A Ge atom occupying a Ga lattice site in Ti2Ga in P6_3/mmc, No. 194 (1 in 12) was studied in r²SCAN+SOC, where its average DOS within approximately ±0.4 eV of the Fermi level equals 0.938 states/eV per atom.

La3ScGe3 in P-6m2, No. 187 was studied in RPBE, where its average DOS within approximately ±0.4 eV of the Fermi level equals 0.620 states/eV per atom.

A neutral Sr vacancy in Sr2TiTaO6 in P4/mmm (30-atom cell) was studied in DFT (PBE), where its average DOS within approximately ±0.4 eV of the Fermi level equals 0.139 states/eV per atom.

Within DFT-LDA, an As atom occupying a S lattice site (next to 3 Mo) in VMoS2Se2 in P3m1, No. 156 (1 in 8) is found to have an average DOS within approximately ±0.4 eV of the Fermi level of 0.466 states/eV per atom, a DOS spin polarization near E_F of -13.23 %, a total magnetic moment per cell of 2.464 μ_B and a largest atomic spin magnetic moment of 0.646 μ_B.

Bi2InSbTe6 in Cm, No. 8 was studied in r²SCAN+rVV10, where its average DOS within approximately ±0.4 eV of the Fermi level equals 0.123 states/eV per atom.

Within DFT (PBEsol), a neutral Na monovacancy in NaFeAs in P4/nmm, No. 129 (24-atom cell) is found to have an average DOS within approximately ±0.4 eV of the Fermi level of 0.649 states/eV per atom.

Within PBE+D3(BJ), a neutral Sb monovacancy (site 3 of 3) in BiSb3Te6 in Cm, No. 8 (30-atom cell) is found to have an average DOS within approximately ±0.4 eV of the Fermi level of 0.252 states/eV per atom.

Li2FeCoP2 in P-4m2 was studied in DFT (PBEsol), where its average DOS within approximately ±0.4 eV of the Fermi level equals 0.316 states/eV per atom.

Within DFT (PBEsol), AlW2Mo3 in Pm, No. 6 is found to have an average DOS within approximately ±0.4 eV of the Fermi level of 0.550 states/eV per atom and an excess enthalpy over a mechanical mixture of P2/m WMo and P2/m AlMo of -8.906 meV atom⁻¹.

Within DFT (PBEsol), CaIn2Si2 in P2, No. 3 is found to have an average DOS within approximately ±0.4 eV of the Fermi level of 0.215 states/eV per atom.

Within LAK, a neutral Nb monovacancy in NbMoAlC in P-6m2, No. 187 (32-atom cell) is found to have an average DOS within approximately ±0.4 eV of the Fermi level of 0.443 states/eV per atom.

Within DFT (PBEsol), Ag2Mg3Zn in P6_3/mmc, No. 194 is found to have an average DOS within approximately ±0.4 eV of the Fermi level of 0.257 states/eV per atom, a G_H of 24.31 GPa, a VRH Young's modulus of 63.26 GPa, a c11 of 73.81 GPa, a c12 of 29.55 GPa and a c13 of 44.73 GPa.

Within AM05, a Se atom occupying a P lattice site in MoP in P3m1, No. 156 (1 in 18) is found to have an average DOS within approximately ±0.4 eV of the Fermi level of 0.410 states/eV per atom.

SnGe3 in R3m, No. 160 was studied in DFT (PBE), where its average DOS within approximately ±0.4 eV of the Fermi level equals 0.077 states/eV per atom.

Co2PtPdSi2 in P-4m2, No. 115 was studied in SCAN, where its average DOS within approximately ±0.4 eV of the Fermi level equals 0.463 states/eV per atom.

Within DFT (PBEsol), neutral antisite Ag on the Au sublattice (next to 6 Ag and 6 Au) in Au3Ag3In2 in P2, No. 3 (32-atom cell) is found to have an average DOS within approximately ±0.4 eV of the Fermi level of 0.289 states/eV per atom.